Calculated properties

platinum(II) sulfate (PtSO4) (Pccm); r²SCAN; formation energy: -0.96 eV/atom
NiCu4Ge (P4/nmm); r²SCAN; density: 9.07 g/cm³; energy above competing phases: 42 meV/atom; cohesive energy: 4.06 eV/atom; states at Fermi level: 0.43 per eV per atom
Nb3W2Tl (Cmcm); r²SCAN; formation energy: 0.09 eV/atom
Ni8PdPt3Ir4O32 (P2); r²SCAN; largest atomic moment: 0.97 μB; magnetisation: 0.10 T; size of the spin polarisation at Fermi level: 78 %; lead of parallel spins over the best other order: 15 meV per magnetic atom
CdSnSe2 (Pnma); DD-r²SCANH with spin-orbit coupling; calculated band gap: 2.33 eV
Li2Cu2Mg2PH4Br9 (P1); r²SCAN; bulk modulus: 14 GPa
K2AuTaO4 (P4/mmm); the study of doping limits (r²SCAN, against HSE06's band edges); p-type doping limit above the valence-band top: 0.28 eV; n-type doping limit below the conduction-band bottom: 1.16 eV
BaMgO2 (P3_121); HSE06; calculated band gap: 4.76 eV
LiSc6RhBr12 (R-3); r²SCAN; density: 4.11 g/cm³; energy above competing phases: -3 meV/atom; cohesive energy: 4.11 eV/atom
Cu2MgHfTe4 (P-42m); r²SCAN+rVV10; net magnetic moment: 0.00 μB/atom
NaPb (P4/mmm); r²SCAN; bulk modulus: 28 GPa
ScCr5Te9 (P-3); r²SCAN+rVV10 (remark: the magnetic order is undecided); largest atomic moment: 3.34 μB; magnetisation: 0.18 T; size of the spin polarisation at Fermi level: 74 %; lead of parallel spins over the best other order: -1 meV per magnetic atom